Q: What does TM give for K2MgSnS4 in I-42m?
A: The calculated minimum vertical band gap is 2.800 eV.

Q: What does vdW-DF give for MgZrAu2 in P63/mmc?
A: The DOS within ~0.2 eV of E_F is 0.462 states/eV per atom.

Task: estimate the DFT-PBEsol result for NbTiMo2 in F-43m (remark: without LO-TO splitting).
Answer: ω_max(Γ) 274 cm-1

Q: What does DFT-r2SCAN give for NaBa2SbO in P4/mmm?
A: The calculated minimum vertical band gap is 0.199 eV.

Q: What does DFT-r2SCAN give for Na2TeO4 in I-42m?
A: The calculated minimum vertical band gap is 3.689 eV.

Task: estimate the rev-vdW-DF2 result for PdNiGe in P4/nmm (ε_[110] = +1.5%, uniaxial) (remark: without LO-TO splitting).
Answer: ω_max(Γ) 284 cm-1

Q: What does MS0 give for KIrS2 in R3m (ε_[0001] = +3%, uniaxial)?
A: The average volume per atom is 20.6 Å³ per atom.

Task: estimate the DFT-HSE06 result for Mo2NiRh in Cmmm.
Answer: average volume per atom 13.6 Å³ per atom